Calculated properties

DFT (r2SCAN) predicts that Rb5LaMo4O16 (P2/m) has a 4p orbital population per Rb atom (occupied states) of 6.0, a DOS-weighted average of E − E_VBM over occupied Rb 4p states of -8.21 eV, a 5d orbital population per La atom (occupied states) of 1.0, a DOS-weighted average of E − E_VBM over occupied La 5d states of -2.58 eV, a 4f orbital population per La atom (occupied states) of 0.2 and a DOS-weighted average of E − E_VBM over occupied La 4f states of -1.50 eV.

DFT (r2SCAN) predicts that LaRuPtGa2 (P4/nmm) has a 5d orbital population per La atom (occupied states) of 2.0, a lanthanum 5d band centre (filled states only, Fermi level at zero) of -2.60 eV, a 4f orbital population per La atom (occupied states) of 0.2, a lanthanum 4f band centre (filled states only, Fermi level at zero) of -1.56 eV, a 4d orbital population per Ru atom (occupied states) of 7.5 and a ruthenium 4d band centre (filled states only, Fermi level at zero) of -1.69 eV.

r2SCAN+U gives KBaUO4 (I4mm) a 5f orbital population per U atom (occupied states) of 2.6, a DOS-weighted average of E − E_VBM over occupied U 5f states of -1.59 eV, a 2p orbital population per O atom (occupied states) of 4.8 and a DOS-weighted average of E − E_VBM over occupied O 2p states of -2.91 eV.

DFT (r2SCAN) predicts that Cu5Sn2S7 (Cc) has a 3d orbital population per Cu atom (occupied states) of 9.7, a copper 3d band centre (filled states only, Fermi level at zero) of -2.07 eV, a 5s orbital population per Sn atom (occupied states) of 1.3, a tin 5s band centre (filled states only, Fermi level at zero) of -8.83 eV, a 5p orbital population per Sn atom (occupied states) of 2.0 and a 3p orbital population per S atom (occupied states) of 4.8.

r2SCAN+rVV10 gives CrH16C8O2Br2 (P-1) a 2p orbital population per O atom (occupied states) of 4.1, a DOS-weighted average of E − E_VBM over occupied O 2p states of -6.39 eV, a 4p orbital population per Br atom (occupied states) of 5.6 and a DOS-weighted average of E − E_VBM over occupied Br 4p states of -3.23 eV.

r2SCAN+rVV10 gives CuC10N3H9Cl2 (C2) a 3d orbital population per Cu atom (occupied states) of 9.3, a DOS-weighted average of E − E_VBM over occupied Cu 3d states of -2.37 eV, a 2p orbital population per C atom (occupied states) of 2.8, a DOS-weighted average of E − E_VBM over occupied C 2p states of -5.34 eV, a 2p orbital population per N atom (occupied states) of 3.7 and a DOS-weighted average of E − E_VBM over occupied N 2p states of -5.70 eV.

DFT (r2SCAN) predicts that Rb4PdSi2O7 (P-1) has a 2p orbital population per O atom (occupied states) of 5.2 and a DOS-weighted average of E − E_VBM over occupied O 2p states of -2.94 eV.

r2SCAN+rVV10 predicts that CsBaTaS4 (P2_1/m) has a 5p orbital population per Cs atom (occupied states) of 6.0, a DOS-weighted average of E − E_VBM over occupied Cs 5p states of -7.13 eV, a 5p orbital population per Ba atom (occupied states) of 6.0, a DOS-weighted average of E − E_VBM over occupied Ba 5p states of -11.79 eV, a 5d orbital population per Ta atom (occupied states) of 3.7 and a 3p orbital population per S atom (occupied states) of 4.8.